Calculated properties

ZnPt3O6 (space group Cmmm) by r2SCAN => lattice thermal conductivity anisotropy ratio κ_max/κ_min at room temperature (BTE, r2SCAN) 1.71, r2SCAN BTE phonon thermal conductivity κph in the direction of poorest heat conduction at room temperature 16.42 W m⁻¹ K⁻¹, mean ratio of phonon line width to phonon frequency at room temperature (DFT-BTE, r2SCAN) 1.2 %, lattice contribution to the thermal conductivity at room temperature, maximized over direction (Boltzmann equation, r2SCAN functional) 28.02 W m⁻¹ K⁻¹, phonon mean-free-path at a normalised accumulated thermal conductivity of 0.5 at room temperature (Peierls–Boltzmann equation, r²SCAN) 112.5 nm, r2SCAN-BTE orientationally averaged lattice thermal conductivity at room temperature in the isotopically pure limit 22.46 W m⁻¹ K⁻¹
BePdS2 (space group P-4m2) by r2SCAN => lattice thermal conductivity anisotropy ratio κ_max/κ_min at room temperature (BTE, r2SCAN) 3.87, r2SCAN BTE phonon thermal conductivity κph in the direction of poorest heat conduction at room temperature 11.85 W m⁻¹ K⁻¹, mean ratio of phonon line width to phonon frequency at room temperature (DFT-BTE, r2SCAN) 0.4 %, lattice contribution to the thermal conductivity at room temperature, maximized over direction (Boltzmann equation, r2SCAN functional) 45.86 W m⁻¹ K⁻¹, phonon mean-free-path at a normalised accumulated thermal conductivity of 0.5 at room temperature (Peierls–Boltzmann equation, r²SCAN) 98.7 nm, r2SCAN-BTE orientationally averaged lattice thermal conductivity at room temperature in the isotopically pure limit 37.80 W m⁻¹ K⁻¹